Computed values

SiO2 on InGaZnO4 (both amorphous), W on Ga's site with added H (charge +4; 6.8 Å into the amorphous InGaZnO4 from the interface; nearest its centre are O at 1.1 Å, H at 1.6 Å and W at 1.6 Å) in a stack / PBEsol on HSE06 geometries (remark: atoms' shifts narrowly missed their lab check; one small model of the interface; includes a wider rearrangement of the stack; an unsure alignment) / initial-state In 3d BE with the defect minus that without it, for one atom 2.7 Å from the defect center 0.84 eV / initial-state In 3d BE with the defect minus that without it, for one atom 2.9 Å from the defect center 0.96 eV / initial-state O 1s BE with the defect minus that without it, for one atom 2.9 Å from the defect center 0.72 eV / initial-state Zn 2p BE with the defect minus that without it, for one atom 3.2 Å from the defect center 0.66 eV / initial-state O 1s BE with the defect minus that without it, for one atom 3.3 Å from the defect center 1.90 eV / initial-state O 1s BE with the defect minus that without it, for one atom 3.4 Å from the defect center 0.96 eV
wurtzite GaN (P63mc), P on N's site next to interstitial F, charge -1, Cs symmetry, atom: the defect's F, with 3 Ga, 3 N and 1 P as neighbours / r2SCAN (remark: the structure may be metastable in r2SCAN) / on-site IFC along the stiffest principal axis (rest of the lattice fixed) 17.0 eV/Å² / intermediate principal value of the onsite force-constant tensor Φ_ii (all other atoms clamped) 15.0 eV/Å² / lowest eigenvalue of the single-atom Hessian (all other atoms frozen) 10.1 eV/Å²
otherwise H-terminated Si(001)-(2×1) with rebonded SB steps, reaction SbH3(g) → SbH2* + H* (dissociative adsorption) at the two atoms of the upper terrace's last dimer (bare Si and bare Si), 4.73 nm² surface cell / transition-state theory on HSE06-D3(BJ)//r2SCAN+rVV10 (remark: r2SCAN+rVV10 missed its lab check on barriers; a barrierless path may exist; a lower path may exist) / log k (base 10, s⁻¹) referenced to the adsorbed state, T = 1000 °C 12.4
monoclinic hafnium dioxide, sulfur-tantalum pair (S_{O}–Ta_{Hf}), energetically preferred configuration in each charge state / DD-r2SCAN (remark: its two charges lie on unlike sites or axes; not checked against measurements) / (+/0) level relative to the valence band maximum 4.74 eV / dε(+1/0)/dP, referenced to the VBM 17 meV/GPa / shift per unit pressure of the (+1/0) trap depth measured from the conduction band edge, E_C − E_T -9 meV/GPa
α-cristobalite SiO2(101) with 4.9 single silanols per nm², O atom (bonded to C and Al; accepting an H bond from O; one of 2 alike) of intact adsorbed Al(OEt)3, coverage 0.61 per nm² / r2SCAN on r2SCAN+rVV10 geometries / Bader atomic charge q(O) in the electronic ground state -1.37 e / final-state Bader charge of O, including the core-hole charge -0.76 e / increase in the adsorbate's Bader electron population with the core hole (an overestimate of the charge transfer) 0.09 / peak-to-peak variation of the initial-state oxygen 1s shift among like atoms 0.20 eV
reaction Co(iPr-dad)2* → Co(CH3CH(CH3)NCHCNCH(CH3)CH3)(iPr-dad)* + H* on Co/Si-terminated CoSi(100) precovered with 10.2 H per nm², 1.56 nm² cell, iPr-dad: 1,4-diisopropyl-1,4-diazabutadiene / RPBE//rev-vdW-DF2 (remark: it binds differently on the clean surface) / transition-state destabilization relative to the clean surface, both energies referenced to the gas (positive = less stable) 1.58 eV
a-GeO2, reaction Ge-O + CH3OH → Ge-OCH3 + H-O of one molecule with one Ge-O bond, for the bond with the lowest-energy transition state found / rev-vdW-DF2 on r2SCAN+rVV10 geometries (remark: barely checked against measurements; a learned potential made the glass; probably about 0.2 eV too low, to judge by coupled cluster on molecules; the attacked bond doesn't fully break) / activation barrier ΔE‡ referenced to the molecule's most stable precursor state at the bond 0.47 eV
hydroxylated m-ZrO2(001) with 7.5 bridging OH per nm², etch step *Zr + *OH + HF(g) + H2O(g) → *Zr-F + H2O(g) + H2O(g) (HF turning OH into H2O, with H2O as the proton's relay), 1.07 nm² surface cell / HSE06-D3(BJ)//r2SCAN+rVV10 / lowest unoccupied energy level of the slab relative to vacuum after the reaction step and removal of any gaseous product -2.47 eV
gas-phase reaction Si(CH3)4 + CH3OH → Si(CH3)3(OCH3) + CH4 / r2SCAN-D4//ωB97X-D3(BJ) / reaction enthalpy ΔH_r (298 K) -111.4 kJ mol⁻¹
Na_Ti substitutional defect in amorphous Ti38B25N37, unweighted average over sites / r2SCAN (remark: a learned potential made the glass) / net Bader charge of Na 0.81 e / V_B(Na) 6.9 Å^3 / magnetic moment of Na 0 μ_B / distance from Na to its nearest neighbor 2.17 Å
Rh substituting for one Si atom 4.5 Å below the Si-terminated (10-11) surface of MoSi2 in its hexagonal form / rev-vdW-DF2 (remark: this method missed its lab check on pure metals) / substitution energy E_sub (Rh on the Si site, elemental solid reference states) 1.39 eV
Ge atom dissolved interstitially in amorphous Ru37Ta37N26, atom relaxed after insertion at the largest voids, unweighted mean over sites / r2SCAN (remark: not checked against measurements; a learned potential made the glass) / solution energy with respect to elemental bulk Ge 1.15 eV
an extra Be atom in amorphous TaB2, relaxed from the largest voids, mean over sites / r2SCAN (remark: this method missed its lab check; a learned potential made the glass; some hops don't start from their lowest state; other atoms move most in some hops; single hops understate the barrier to diffusion) / E_m of the easiest single hop 1.34 eV / solution energy at the easiest hop's saddle against bulk Be 1.31 eV
bilayer of GaSe-type GaInS2 (S-Ga-In-S from the bottom) on ZrS2 in AbC BaaB stacking, atomic planes listed from the bottom, A/B/C for anions, layers strained to share one in-plane unit cell / LDA (remark: not checked against measurements) / energy relative to AbC AccA stacking 18.29 meV per unit cell / interlayer spacing d (between the facing atomic planes) 2.945 Å / ΔV (top vacuum − bottom vacuum) -444.6 mV / in-plane rigid-layer mode frequency 13.6 cm⁻¹ / rigid-layer breathing mode frequency 32.8 cm⁻¹
gaseous IrMeF3, name: trifluoro(methyl)iridium / binary-encounter-Bethe (BEB) theory on G0W0 levels//ωB97X-D3(BJ) (remark: not checked against measurements; a ground state's spin is unsure) / Maxwellian-averaged ionization rate coefficient at an electron temperature of 2 eV 1e-16 m³/s / Maxwellian-averaged ionization rate coefficient at an electron temperature of 3 eV 1.1e-15 m³/s / Maxwellian-averaged ionization rate coefficient at an electron temperature of 5 eV 9.8e-15 m³/s / Maxwellian-averaged ionization rate coefficient at an electron temperature of 10 eV 6.3e-14 m³/s
an O vacancy near the interface of SiO2 on Ge(001), 2.8 Å into the amorphous SiO2 from interface 2, at a site bonded to 2 Si / TASK (remark: one site in one model; one charge is only metastable; the same calculation in HSE06 missed its lab check) / trap energy E_T − E_V for the +1/0 transition, referenced to the Ge valence band -1.91 eV